Simulation summary

The reaction Si-H* + Zr(NEtMe)4 → Si-Zr(NEtMe)3* + HNEtMe (ligand exchange on a hydrogen-ended surface) on Si(100)-2×1 slab with the dangling bond of every dimer atom saturated by one H (1.18 nm² supercell) was studied in RPBE//r2SCAN+rVV10 (remark: not checked against measurements; the saddle covers only part of the step), where its effective activation barrier E_eff (maximum height of any state above any preceding state, desorption included) equals 1.56 eV. The ligand transfer F* + Hacac → acac* + HF, which hands acac to a top In atom (originally bonded to 3 O and 3 F) on fluorinated bixbyite In2O3(111) with 3.4 F/nm² (1.78 nm² surface cell) was studied in RPBE//r2SCAN+rVV10 (remark: r2SCAN+rVV10 missed its lab check on barriers; a barrierless path may exist; a higher saddle may lie on the way; a more strongly bound state lies off this path; no saddle was found; the barrier may be largely the molecule's release from another site; the ligand ends on another atom; the reagent may bind far more strongly at the surface's O), where its max_(i<j) (E_j − E_i) along the reaction path, including desorption equals 0.62 eV. The ligand transfer F* + SiI(CH3)3 → I* + SiF(CH3)3, which hands I to a top Li atom (originally bonded to 5 F) on (100) LiF (1.18 nm² surface cell) was studied in RPBE//r2SCAN+rVV10 (remark: r2SCAN+rVV10 missed its lab check on barriers; the product has a lower form), where its max_(i<j) (E_j − E_i) along the reaction path, including desorption equals 1.87 eV. Within rev-vdW-DF2//r2SCAN+rVV10, the etch step (*O)3SiF + HCl(g) + H2O(g) → (*O)2SiClF + *OH + H2O(g) (HCl breaking the Si-O back bond, with H2O as the proton's relay) on OH-terminated SiO2(101) (α-cristobalite, single silanols, 4.9 OH nm⁻²) (1.63 nm² surface cell) (remark: r2SCAN+rVV10 missed its lab check on barriers; a better way to the gas may need less; a higher saddle may lie on the way; a proton is already shared or passed in the adsorbed state) is found to have a ΔE_overall (maximum of later-state minus earlier-state energy, incl. desorption) of 2.15 eV.